DFT results

amorphous Ga-Zn oxide (Ga:Zn = 2:1), Ga atom (bonded to 5 O at 1.87 to 2.07 Å), defect-free, quenched sample 1 by LAK on r2SCAN geometries (remark: such values missed their lab check; a learned potential made the glass) -> ⁷¹Ga quadrupolar coupling constant C_Q -9.4 MHz
amorphous In-Ga-Zn-O (In:Ga:Zn = 5:1:3), Zn atom (bonded to 3 O; 3.31 Å from the defect) at interstitial H (charge -1; as a hydroxyl; nearest metals Zn at 2.4 Å, Zn at 2.4 Å, In at 2.7 Å, In at 2.7 Å and Ga at 2.7 Å) by DFT-r2SCAN (remark: not checked against measurements; a learned potential made the glass; it may ionize in a larger cell; metals trap two of the electrons, and in HSE06 such forms are almost never as stable as charge +1; without the cell's charged background, about 0.2 eV higher per unit of positive charge; with the core hole its sign may differ) -> Zn 1s XPS binding energy shift (initial-state approximation) referenced to the mean of all Zn sites in the defect-free film 0.88 eV, ΔE<sub>B</sub>(Zn 1s, initial state) with respect to the same site in the defect-free cell -0.08 eV